Calculated properties

Compound & Space group & Case & Theory & Remark & Energy of formation [eV] \\
\hline
Cd4SSeTe2 & P-4m2 & point defect H(i)[0], 32 atoms per supercell, pure elements as reference & r²SCAN+SOC & doubtful: it includes the strain energy of another functional's geometry & 1.65 \\
Ti$_6$C$_5$F & C2/m & neutral C vacancy (site 3 of 3), 36-atom simulation cell, with respect to the elemental phases & MACE-MPA-0 (machine-learned potential) & - & 1.45 \\
La$_5$Pb$_3$Se (lanthanum lead selenide) & P6$_3$/mcm & neutral Xe in an interstitial position, 36-atom simulation cell, with respect to the elemental phases & MACE-MPA-0 (machine-learned potential) & - & 2.28 \\
YRu$_2$Ga$_2$B (yttrium ruthenium gallium boride) & P4/mmm & neutral B on the Ga site, 24-atom simulation cell, with respect to the elemental phases & SevenNet-0 (machine-learned potential) & - & 0.71 \\